First-principles data

PBE0-D3(BJ)//ωB97X-D3(BJ) predicts that the gas-phase dissociative ionization e⁻ + Hf(NHMe)(NMe2)3 → Hf(NHMe)(NMe2)2⁺ + NMe2 + 2 e⁻ (remark: not checked against measurements) has a thermochemical threshold energy at 0 K of 9.23 eV.

PBE0-D3(BJ)//ωB97X-D3(BJ) predicts that the gas-phase ion-pair formation e⁻ + ZrPh(OMe)3 → ZrPh(OMe)2⁺ (rearranged) + OCH3⁻ + e⁻ (remark: not checked against measurements) has a thermochemical threshold energy at 0 K of 9.07 eV.

r2SCAN-D4//ωB97X-D3(BJ) gives the gas-phase ion-pair formation e⁻ + TaO(OH)(OtBu)2 → Ta(OH)(OtBu)2⁺ + O⁻ + e⁻ (remark: not checked against measurements) a thermochemical threshold energy at 0 K of 12.12 eV.

r2SCAN-D4//ωB97X-D3(BJ) gives the gas-phase dissociative ionization e⁻ + VPhCl3 → VPhCl2⁺ (rearranged) + Cl + 2 e⁻ (remark: not checked against measurements) a thermochemical threshold energy at 0 K of 11.29 eV.